Computed values

[r²SCAN+rVV10] Al₂Ba₃C₁₂ (P6̄m2, hexagonal): density = 3.97 g/cm³, energy above competing phases = 5 meV/atom, cohesive energy = 6.46 eV/atom, states at Fermi level = 0.27 per eV per atom
[r²SCAN+rVV10] boron fluoride oxide (P2₁, monoclinic): magnetic moment = 0.00 μB/atom
[DFT (PBE)] double perovskite Ba₂CuO₆Te: density = 6.56 g/cm³, energy above competing phases = 28 meV/atom, cohesive energy = 4.58 eV/atom
[hybrid DFT (HSE06)] CrN₃Sr₂ (P1̄, triclinic): calculated band gap = 1.95 eV
[DFT (r2SCAN)] MnRuOs3 (Cmcm): density = 17.72 g/cm³, energy above competing phases = 52 meV/atom, cohesive energy = 6.77 eV/atom, states at Fermi level = 0.60 per eV per atom
[DFT (r2SCAN)] potassium orthomolybdate (Fd3̄m, cubic): formation energy = -2.24 eV/atom [experiment: K2MoO4 (monoclinic, C2/m): formation enthalpy -1499 kJ/mol]
[DFT (r2SCAN)] monoclinic O₆SbScSr₂: formation energy = -2.96 eV/atom
[hybrid DFT (HSE06)] AgCd₂GaTe₄ (I4̄, tetragonal): calculated least direct gap = 1.18 eV, density = 5.73 g/cm³, energy above competing phases = 10 meV/atom